Computed values

HSE06-D3(BJ)//r2SCAN+rVV10 gives the reaction BCl3(g) + H* → BCl2* + HCl(g) (exchange with a surface group; the two bonds swap partners) at a surface Si atom at a step's edge on H-terminated Si(001)-(2×1) with nonrebonded SB steps (A = 4.73 nm² per surface cell) (remark: not checked against measurements) an activation barrier (from the adsorbed state) of 1.95 eV, a transition-state energy (relative to the separated reactants) of 1.56 eV, a reverse barrier (from the adsorbed products) of 1.32 eV and an overall barrier (largest rise from any state to a later one, desorption included) of 1.95 eV.
r2SCAN+rVV10 predicts that the reaction O-H* + O-AlMe(OiPr)* → (O)2Al(OiPr)* + CH4 (later ligand exchange; following O-H* + AlMe2(OiPr) → O-AlMe(OiPr)* + CH4; the grafted Al is bonded to one O and one OH of the surface) on amorphous SiO2 with 4.1 OH/nm² (A = 1.45 nm² per surface cell) (remark: this method missed its lab check on barriers; a higher saddle may lie on the way; one patch of a glass that a learned potential made) has an activation barrier of 0.87 eV.